Calculated properties

PdCo2Si6 (space group P-3m1, trigonal), (10-10) slab, 9.8 Å thin film / optB86b-vdW (remark: doubtful: it includes the strain energy of another functional's geometry) / surface energy 1.84 J/m2
YAlO3 (space group R-3c, rhombohedral), (11-20) slab, 7.9 Å thin film / SevenNet-0 (machine-learned potential) / surface energy 1.20 J/m2